Simulation summary

formula	symmetry	case	theory	lowest zone-center optical phonon frequency (negative if imaginary) [cm-1]
PdAuNiSn2 intermetallic	#156	(10-10) plane strained biaxially by -0.5%	MACE-MPA-0 (machine-learned potential)	54.87
TiNbMoCo intermetallic	#216	-	SevenNet-l3i5 (machine-learned potential)	47.98
BaIr2Ru intermetallic	#160	-	MACE-MPA-0 (machine-learned potential)	26.52
HgCN2	P21/c	+1.2% uniaxial strain along [001]	r2SCAN+rVV10	32.00